First-principles data

* 4H-CSi (P63mc, hexagonal), F substituting for C neighboring vanadium substituting for Si, 4H polytype, charge +1, spin 3/2, on the hexagonal site of C and the quasi-cubic site of Si, about C1 symmetry, nucleus: Si with 4 C at 1.86 to 1.89 Å, 3.12 Å from the atom with the most spin: DD-PBE0 on HSE06 geometries (remark: this charge is never the stable one; a state with opposed spins is lower; the ground state is unsure; the isotropic part lacks core polarization) A_iso(²⁹Si) -12.4 MHz, b(²⁹Si) (A∥ = a + 2b) -0.61 MHz